{"formula": "ordered Ge0.25Si0.75O2", "sg": "Cmmm", "case": "(010) surface, 9.1 Å film", "xc": "SevenNet-0+D3(BJ) (machine-learned potential)", "surface energy γ [J/m²]": 1.54}
{"formula": "SnSb2Te4", "sg": "R-3m", "xc": "r2SCAN+rVV10", "theoretical band gap [eV]": 0.19}